According to hybrid DFT (HSE06), AgAl4 [I4/mmm] has a lowest q = 0 optical phonon frequency ν_opt (minus sign if imaginary) of 61.21 1/cm.